Computed values

| Formula | Symmetry | Method | Calculated energy gap [eV] |
|---|---|---|---|
| GaIn₃AlN₅ | Imm2 | HSE | 1.36 |